Task: estimate the DFT (LDA) result for HfGeO4 (P4/nbm).
Answer: theoretical direct gap E_g,dir 4.031 eV

Q: What does r2SCAN+rVV10+SOC give for an In2Zn2YLa(11-20) slab (P-3m1) (film thickness 4.6 Å)?
A: The work function is 3.84 eV.

Task: estimate the DFT-PBEsol result for the (110) surface of ZrCo2Al (Fm-3m) (10.6 Å film).
Answer: maximum local spin moment 0.000 μB and spin polarisation of the electronic states near the Fermi level 3.37 %

Task: estimate the PET-OMat-S (machine-learned potential) result for Ca3Cu4Si2 (C2/m).
Answer: G_Hill 23.89 GPa, Hill Young's modulus E_H 62.33 GPa, isotropic Poisson ratio (VRH) 0.304, polycrystalline longitudinal sound velocity 4.574 km s⁻¹, S-wave velocity of the polycrystalline material 2.426 km s⁻¹ and elastic Debye temperature θ_D 299.6 K

Task: estimate the DFT-HSE06 result for the Au_Ag defect in AgNiMg2 (Fm-3m) (substituted fraction x = 1/8).
Answer: near-Fermi-level density of states (DOS, window half-width ≈ 0.4 eV) 0.322 states/eV per atom

Task: estimate the HSEsol result for the Ca_Mg defect (next to 8 Pt and 4 Zn) in ZnPt4Mg3 (C2/m) (substituted fraction x = 1/12).
Answer: near-Fermi-level density of states (DOS, window half-width ≈ 0.4 eV) 0.199 states/eV per atom

Q: What does DFT-r2SCAN give for In substituting for Mg in Mg2YPt9 (P4/mmm) (1 in 4)?
A: The a-axis lattice constant is 4.014 angstrom, the c-axis lattice parameter is 11.93 angstrom, the mean distance between the dopant and its 12 nearest neighbours is 2.824 angstrom and the change in average atomic volume is 1.079 %.

Q: What does DFT-r2SCAN give for the Y_Ca defect in VCa6O8 (Fm-3m) (substituted fraction x = 1/12) (remark: doubtful: the average over energy may be far from the value at the Fermi level itself, and can even change the other way)?
A: The near-Fermi-level density of states (DOS, window half-width ≈ 0.4 eV) is 0.130 states/eV per atom.